Crystal & Space group & System & Method & Remark & Energy relative to the Cm order with 37% unlike pairs [meV/atom] \\
\hline
Fr5BrClI3 & P1 & P1 order with 40% unlike pairs & r2SCANh & doubtful: it includes the strain energy of another functional's geometry & -0.050 \\
InAl$_{2}$B$_{2}$As$_{5}$ & C2 & ordered Cm structure with 53% unlike-atom pairs & MACE-MPA-0 (machine-learned potential) & - & -27.80 \\